Simulation summary

| formula | symmetry | system | functional | unit cell dimension a [Å] | length of lattice vector b [Å] | cell length c [Å] | theoretical density [g/cm³] | ⟨dNN⟩ [Å] |
|---|---|---|---|---|---|---|---|---|
| Ti3Te4 | No. 12 | at a pressure of 4.5 GPa | r2SCAN meta-GGA | 14.07 | 3.749 | 6.937 | 6.795 | 2.723 |